Calculated properties

crystal & system & functional & remark & result \\
\hline
amorphous HfO2 with 6.7 OH per nm² & tetrakis(dimethylamido)hafnium adsorbed on a full inhibitor layer of CF3COOH (bound by CF3COOH + OH* → C2O2F3* + H2O; 4.2 per nm²), less one molecule per cell,, 1.19 nm² cell & transition-state theory on HSE06-D3(BJ)//r2SCAN+rVV10 & not checked against measurements; one patch of a glass that a learned potential made; with estimated vibrations & Arrhenius activation energy of molecular desorption (250 °C) 0.76 eV; log10 of the rate constant of molecular desorption in s⁻¹ (150 °C) 10.0; log10 of the rate constant of molecular desorption in s⁻¹ (250 °C) 11.7; log10 of the rate constant of molecular desorption in s⁻¹ (350 °C) 12.9 \\
a-Al$_{2}$O$_{3}$ with 7.2 F/nm² & MoF6 adsorbed, surface cell area 1.11 nm² & transition-state theory on rev-vdW-DF2//r2SCAN+rVV10 & not checked against measurements; a lower, reacted state exists; includes a rearrangement of the surface; one patch of a glass that a learned potential made; the slab has a lower form & Arrhenius activation energy of molecular desorption (250 °C) 1.54 eV; log10 of the rate constant of molecular desorption in s⁻¹ (150 °C) -0.4; log10 of the rate constant of molecular desorption in s⁻¹ (250 °C) 3.1; log10 of the rate constant of molecular desorption in s⁻¹ (350 °C) 5.5; log10 of the rate constant of molecular desorption in s⁻¹ (450 °C) 7.2 \\
OH-terminated amorphous SiO$_{2}$ (4.1 OH nm⁻²) & tris(acetylacetonato)ruthenium adsorbed on a full inhibitor layer of acetic acid (bound by AcOH + OH* → C2H3O2* + H2O; 3.4 per nm²), less one molecule per cell,, surface cell area 1.45 nm² & transition-state theory on HSE06-D3(BJ)//r2SCAN+rVV10 & not checked against measurements; crowded by its periodic images; one patch of a glass that a learned potential made; the slab has a lower form; with estimated vibrations & Arrhenius activation energy of molecular desorption (250 °C) 1.07 eV; log10 of the rate constant of molecular desorption in s⁻¹ (150 °C) 6.5; log10 of the rate constant of molecular desorption in s⁻¹ (250 °C) 8.9; log10 of the rate constant of molecular desorption in s⁻¹ (350 °C) 10.6 \\
W(110) (clean surface) & MoF6 adsorbed on a full inhibitor layer of acetylacetone (enol) (bound by Hacac → C5H7O2* + ½ H2; 2.7 per nm²), less one molecule per cell,, surface cell area 1.48 nm² & transition-state theory on optB88-vdW//r2SCAN+rVV10 & not checked against measurements; with estimated vibrations & Arrhenius activation energy of molecular desorption (400 °C) 3.31 eV; log10 of the rate constant of molecular desorption in s⁻¹ (250 °C) -15.4; log10 of the rate constant of molecular desorption in s⁻¹ (400 °C) -8.2; log10 of the rate constant of molecular desorption in s⁻¹ (550 °C) -3.7 \\